Simulation summary

According to r²SCAN, trigonal ZrHfSbP [P3̄m1, No. 164] has an interband imaginary permittivity ε″ at 0.5 eV of 56, an interband imaginary permittivity ε″ at 0.75 eV of 42, an interband imaginary permittivity ε″ at 1 eV of 33, an interband imaginary permittivity ε″ at 1.25 eV of 28, an interband imaginary permittivity ε″ at 1.5 eV of 24 and an interband imaginary permittivity ε″ at 2 eV of 15.

According to r²SCAN+rVV10, orthorhombic ScCoCsTe₃ [Cmcm, No. 63] has an E_f of -1.01 eV/atom.